Simulation summary

When a Ga atom (neighbours O at 1.81, 1.85, 1.86 and 1.86 Å; nearest metal Ga at 2.76 Å; 4.61 Å from the defect) at an O vacancy holding one H (charge 0; as H on metal; the missing O was bonded to 3 Ga; nearest metals Ga at 1.7 Å, Ga at 2.5 Å, Ga at 2.7 Å, Ga at 3.2 Å and Ga at 3.7 Å) in amorphous Ga2O3 is calculated with HSE06 on r2SCAN geometries (remark: not checked against measurements; a learned potential made the glass; this method's Ga and In couplings were 30 to 70% too small in two measured radicals; the isotropic part lacks core polarization; this form is never the stable one in HSE06), the ⁶⁹Ga Fermi-contact hyperfine constant is 32.5 MHz, the smallest-magnitude principal value of the ⁶⁹Ga hyperfine tensor is 30.5 MHz, the principal ⁶⁹Ga HFCC (middle in magnitude) is 30.7 MHz and the largest-magnitude ⁶⁹Ga A-tensor principal component is 36.3 MHz.

When a Ga atom (neighbours O at 1.80, 1.93 and 1.97 Å; nearest metal Ga at 2.90 Å; 1.71 Å from the defect) with the most spin in its sphere at an O vacancy with one H 2.4 Å away (charge 0; as H on metal; the missing O was bonded to 2 In and 1 Ga; the metals nearest to the vacant site are Ga at 1.7 Å, In at 2.0 Å, In at 2.6 Å, In at 3.1 Å and Ga at 3.5 Å) in amorphous oxide of In and Ga in the atomic ratio 1:2 is calculated with LAK on r2SCAN geometries (remark: not checked against measurements; a learned potential made the glass; the isotropic part lacks core polarization; this form is never the stable one in HSE06), the ⁶⁹Ga Fermi-contact hyperfine constant is 3509 MHz, the smallest-magnitude principal value of the ⁶⁹Ga hyperfine tensor is 3427 MHz, the principal ⁶⁹Ga HFCC (middle in magnitude) is 3428 MHz and the largest-magnitude ⁶⁹Ga A-tensor principal component is 3672 MHz.